Calculated properties

crystal, symmetry, system, functional, electron effective mass [m_e]
SnHf2S2Se4, #156, P = 1 GPa, r2SCAN+D3(BJ), 0.45